Computed values

1. magnesium cadmium mercury telluride (MgCd3Hg3Te7) [Cm, No. 8]: N12 calculated energy of the lowest unoccupied state relative to the highest occupied state 0.017 eV
2. rubidium potassium silver arsenide (RbKAgAs) [P2_1/m, No. 11]: MACE-MPA-0 (machine-learned potential) average volume per atom 32 Å^3/atom
3. CuSnSbSe3 [P21/m], (010) surface, 8.0 Å film: DFT (r2SCAN) calculated band gap 0.7 eV
4. In3AlAs2Sb2 [R3m, No. 160], Ge on the In site (next to 1 As and 3 Sb), 1-in-12 replacement: DFT (PBEsol) calculated energy of the lowest unoccupied state relative to the highest occupied state 0.000 eV
5. CsLiSeO4 [F-43m, No. 216], (110) surface plane, 5.8-Å-thick slab: hybrid DFT (HSE06) IP 6.7 eV
6. intermetallic HfIrCuAl [F-43m, No. 216], (110) surface plane, 8.8-Å-thick slab: r2SCAN+SOC WF 4.2 eV
7. SrLa2HfO6 [R3], P substituting for O (next to 1 Hf, 2 La and 1 Sr), 1 in 18: hybrid DFT (HSE06) substitutional energy 6.2 eV
8. Mg2Zn4S3Se3 [Pm, No. 6], Cl on the Se site (site 3 of 3), 1-in-6 replacement: DFT (r2SCAN) substitutional energy 1.4 eV
9. zirconium iron aluminum silicide (Zr3FeAl3Si2) [P-62m, No. 189], (10-10) surface plane, 17.1-Å-thick slab: hybrid DFT (HSE06) (remark: doubtful: it includes the strain energy of another functional's geometry) surface energy γ 1.6 J m⁻²
10. intermetallic CoPd3Ni3 [R3m, No. 160], (11-20) surface plane, 3.9-Å-thick slab: DFT (PBEsol) surface energy γ 2.2 J m⁻²
11. In6P2As3Sb [P-4m2, No. 115], neutral In antisite on the As site (site 2 of 2), calculated in a cell of 24 atoms: DFT (PBEsol) (remark: doubtful) net μ_spin per cell 0.392 μ_B, largest atomic spin magnetic moment 0.054 μ_B
12. Mg4Sc5Al [P4/mmm], (110) surface, 5.0 Å film: DFT (PBEsol) calculated band gap 0.0 eV